DFT results

r2SCAN gives the ($\mathrm{Va_{Al}}$ + $\mathrm{N_{i}}$) complex in AuAl in P2$_{1}$/m (vacancy on the 2e Al site whose nearest neighbor is Au at 2.59 Å, in a hole beside the vacant site, cell with β = 92°) (remark: only metastable, as the same atoms are lower as a pair) an Ω$_{rel}$ (supercell size: 240 sites) of 5.1 Å³, a nearest defect atom–Al distance of 1.82 Å, a N defect to vacant-site-center distance of 3.73 Å and a Bader charge on the N point-defect atom of -2.17 e. DD-r2SCAN gives the ($\mathrm{Sn_{C}}$ + $\mathrm{B_{C}}$) complex in carbon in Fd$\bar{3}$m (in its lowest form at each charge) (remark: the pair may not be bound) a relaxation volume at charge -1, Fermi level at the top of the valence band of 18.3 Å³, a relaxation volume ΔV$_{rel}$ of the -1 charge state, Fermi energy at the conduction band edge of 17.4 Å³, a slope of defect formation energy vs. (001) biaxial tensile strain, charge state -1, Fermi level at VBM of -955 meV/%, a dE_f/dε for uniaxial stress ∥ [110] (ε > 0 in tension, q = -1, E$_{F}$ = E$_{VBM}$, min. over orientations) of -476 meV/% and a strain coefficient of the formation energy (tension positive) for uniaxial loading along [110] with free lateral relaxation, most positive over orientations, charge -1, Fermi level at E$_{V}$ of -469 meV/%. DD-r2SCAN gives the ($\mathrm{Li_{Be}}$ + $\mathrm{Li_{Be}}$) complex in wurtzite beryllium oxide (in its lowest form at each charge) (remark: not checked against measurements) a relaxation volume at charge -1, Fermi level at the top of the valence band of 9.8 Å³, a relaxation volume ΔV$_{rel}$ of the -1 charge state, Fermi energy at the conduction band edge of 1.7 Å³, a slope of defect formation energy vs. (001) biaxial tensile strain, charge state -1, Fermi level at VBM of -363 meV/%, a dE_f/dε for uniaxial stress ∥ [100] (ε > 0 in tension, q = -1, E$_{F}$ = E$_{VBM}$, min. over orientations) of -142 meV/% and a strain coefficient of the formation energy (tension positive) for uniaxial loading along [100] with free lateral relaxation, most positive over orientations, charge -1, Fermi level at E$_{V}$ of -134 meV/%. HSE06 gives the ($\mathrm{N_{i}}$ + $\mathrm{N_{C}}$) complex in 4H-silicon carbide (in its lowest form at each charge) (remark: the pair may not be bound; not checked against measurements) a relaxation volume at charge +2, Fermi level at the top of the valence band of 7.5 Å³, a relaxation volume ΔV$_{rel}$ of the +2 charge state, Fermi energy at the conduction band edge of 8.2 Å³, a slope of defect formation energy vs. (001) biaxial tensile strain, charge state +2, Fermi level at VBM of -262 meV/%, a dE_f/dε for uniaxial stress ∥ [100] (ε > 0 in tension, q = +2, E$_{F}$ = E$_{VBM}$, min. over orientations) of -144 meV/% and a strain coefficient of the formation energy (tension positive) for uniaxial loading along [100] with free lateral relaxation, most positive over orientations, charge +2, Fermi level at E$_{V}$ of -23 meV/%. DD-r2SCAN gives $\mathrm{Os_{Ga}}$ in gallium nitride (in its lowest form at each charge) (remark: not checked against measurements) a relaxation volume at charge +2, Fermi level at the top of the valence band of 5.0 Å³, a relaxation volume ΔV$_{rel}$ of the +2 charge state, Fermi energy at the conduction band edge of 17.1 Å³, a slope of defect formation energy vs. (001) biaxial tensile strain, charge state +2, Fermi level at VBM of -185 meV/%, a dE_f/dε for uniaxial stress ∥ [100] (ε > 0 in tension, q = +2, E$_{F}$ = E$_{VBM}$, min. over orientations) of -69 meV/% and a strain coefficient of the formation energy (tension positive) for uniaxial loading along [100] with free lateral relaxation, most positive over orientations, charge +2, Fermi level at E$_{V}$ of -59 meV/%. HSE06 predicts that the ($\mathrm{Ge_{Y}}$ + $\mathrm{Ge_{Y}}$) complex in bixbyite yttria (in its lowest form at each charge) (remark: not checked against measurements) has a relaxation volume at charge -2, Fermi level at the top of the valence band of 10.0 Å³, a relaxation volume ΔV$_{rel}$ of the -2 charge state, Fermi energy at the conduction band edge of 0.8 Å³, a minimum dE_f/dε over defect orientations for biaxial tensile strain in the (001) plane, q = -2, E$_{F}$ at the VBM of -108 meV/%, a (dE_f/dε_∥)_max over orientations, (001) biaxial strain, tension positive, q = -2, E$_{F}$ = E$_{VBM}$ of -81 meV/%, a dE_f/dε for uniaxial stress ∥ [110] (ε > 0 in tension, q = -2, E$_{F}$ = E$_{VBM}$, min. over orientations) of -89 meV/% and a strain coefficient of the formation energy (tension positive) for uniaxial loading along [110] with free lateral relaxation, most positive over orientations, charge -2, Fermi level at E$_{V}$ of 24 meV/%. HSE06 predicts that Mg on Si's site next to interstitial H in β-Si3N4 in P63/m (in its lowest form at each charge) (remark: not checked against measurements) has a V$_{rel}$ (q = 0) of 10.8 Å³. HSE06 predicts that Ca on Al's site next to Mg on Al's site in alpha-Al2O3 in R-3c (in its lowest form at each charge) (remark: not checked against measurements) has a V$_{rel}$ (q = 0) of 18.2 Å³, a slope of the defect formation energy versus biaxial strain in the (001) plane (tensile positive) for charge state 0 of -482 meV/%, a rate of change of the formation energy with uniaxial-stress tensile strain along [100], q = 0, lowest value over orientations of -228 meV/% and a strain derivative of the defect formation energy for uniaxial stress along [100] (tensile strain positive), charge state 0, maximum over defect orientations of -120 meV/%. HSE06 predicts that the ($\mathrm{Hf_{La}}$ + $\mathrm{F_{O}}$) complex in hexagonal lanthana (in its lowest form at each charge) (remark: not checked against measurements) has a relaxation volume at charge -1, Fermi level at the top of the valence band of 3.1 Å³ and a relaxation volume ΔV$_{rel}$ of the -1 charge state, Fermi energy at the conduction band edge of 2.3 Å³. HSE06 predicts that the ($\mathrm{Sr_{La}}$ + $\mathrm{Sr_{La}}$) complex in rhombohedral LAO (in its lowest form at each charge) (remark: rough, as the host's stress is far from linear; depends on the cell's size; not checked against measurements) has a V$_{rel}$ (q = 0) of 5.7 Å³, a slope of the defect formation energy versus biaxial strain in the (001) plane (tensile positive) for charge state 0 of 12 meV/%, a rate of change of the formation energy with uniaxial-stress tensile strain along [100], q = 0, lowest value over orientations of -45 meV/% and a strain derivative of the defect formation energy for uniaxial stress along [100] (tensile strain positive), charge state 0, maximum over defect orientations of 33 meV/%. HSE06 predicts that Bi on Si's site next to Ga on Si's site in diamond cubic Si in Fd-3m (in its lowest form at each charge) has a V$_{rel}$ (q = 0) of 18.0 Å³, a slope of the defect formation energy versus biaxial strain in the (001) plane (tensile positive) for charge state 0 of -138 meV/%, a rate of change of the formation energy with uniaxial-stress tensile strain along [110], q = 0, lowest value over orientations of -66 meV/% and a strain derivative of the defect formation energy for uniaxial stress along [110] (tensile strain positive), charge state 0, maximum over defect orientations of -63 meV/%. DD-r2SCAN predicts that the ($\mathrm{S_{O}}$ + $\mathrm{Ga_{Si}}$) complex in quartz (silica) in P3$_{2}$21 (in its lowest form at each charge) (remark: not checked against measurements) has a relaxation volume at charge -1, Fermi level at the top of the valence band of 32.4 Å³, a relaxation volume ΔV$_{rel}$ of the -1 charge state, Fermi energy at the conduction band edge of 11.7 Å³, a slope of defect formation energy vs. (001) biaxial tensile strain, charge state -1, Fermi level at VBM of -145 meV/%, a dE_f/dε for uniaxial stress ∥ [100] (ε > 0 in tension, q = -1, E$_{F}$ = E$_{VBM}$, min. over orientations) of -97 meV/% and a strain coefficient of the formation energy (tension positive) for uniaxial loading along [100] with free lateral relaxation, most positive over orientations, charge -1, Fermi level at E$_{V}$ of -28 meV/%. r2SCAN predicts that the ($\mathrm{Ta_{Hf}}$ + $\mathrm{Ga_{Hf}}$) complex in ordered Hf$_{0.5}$Zr$_{0.5}$O$_{2}$ in Pc (an ordered alloy, in its lowest form at each charge) (remark: not checked against measurements) has a relaxation volume at charge -2, Fermi level at the top of the valence band of 4.4 Å³, a relaxation volume ΔV$_{rel}$ of the -2 charge state, Fermi energy at the conduction band edge of 0.2 Å³, a slope of defect formation energy vs. (001) biaxial tensile strain, charge state -2, Fermi level at VBM of -187 meV/% and a linear coefficient of E$_{f}$(ε) for uniaxial stress in the [100] direction, ε > 0 in tension, charge state -2, ε$_{F}$ at the VBM of -88 meV/%. r2SCAN gives O on N's site next to Ti on Al's site in wurtzite AlN in P63mc (in its lowest form at each charge) (remark: not checked against measurements) a V$_{rel}$ (q = 0) of 5.2 Å³, a slope of the defect formation energy versus biaxial strain in the (001) plane (tensile positive) for charge state 0 of -184 meV/%, a rate of change of the formation energy with uniaxial-stress tensile strain along [100], q = 0, lowest value over orientations of -76 meV/% and a strain derivative of the defect formation energy for uniaxial stress along [100] (tensile strain positive), charge state 0, maximum over defect orientations of -45 meV/%. r2SCAN gives Si on Hf's site next to Sn on Hf's site in monoclinic HfO2 in P21/c (in its lowest form at each charge) (remark: not checked against measurements) a V$_{rel}$ (q = 0) of 2.8 Å³, a slope of the defect formation energy versus biaxial strain in the (001) plane (tensile positive) for charge state 0 of 188 meV/% and a strain coefficient of the formation energy for uniaxial stress along [100], tension positive, charge state q = 0 of 38 meV/%. r2SCAN predicts that $\mathrm{Cl_{i}}$ in gold in Fm$\bar{3}$m (another low site, Cl next to 6 Au, 2.06 Å from the nearest ideal Au site) (remark: rough, from a coarse k-mesh) has a trace of the relaxation volume tensor of 33.3 Å³.